DFT results

Compound  Case  Theory  Remark  Segregation energy relative to a substitutional site in bulk Cu (negative = favorable segregation) [eV]
grain-boundary Ag in fcc Cu (Σ27 symmetric tilt, (115) plane, [1-10] axis)  one Cu atom replaced by solute per 1.00 nm² of GB, 2.6 Å from the boundary plane  r²SCAN  this method missed its lab check  -0.07